Calculated properties

1. isolated slab with 6 metal-atom layers built from bulk antipolar Pbca Hf0.5Zr0.5O2 in the (001) orientation, indexed on a 10.0 × 5.2 × 5.1 Å cell, Hf and Zr in alternate planes, bare, doped with 1 Ge for Hf per 53 Å² cell, dopants in the second cation layer: LDA on r2SCAN+rVV10 geometries (remark: not checked against measurements) energy to incorporate germanium from rutile-structured GeO2 while expelling monoclinic HfO2 0.531 eV per Ge, change in E_vac(dopant side) − E_vac(far side) due to doping 0.90 eV
2. 6-cation-layer rutile (P42/mnm) TiO2(110) slab in vacuum, dopants in the surface cation layer: 1 Ge for Ti in a bare 2×1 cell of 38 Å²: LDA on r2SCAN+rVV10 geometries (remark: not checked against measurements) solution energy (taking up rutile GeO2 and giving off rutile TiO2) 0.280 eV per Ge, change in E_vac(dopant side) − E_vac(far side) due to doping 0.02 eV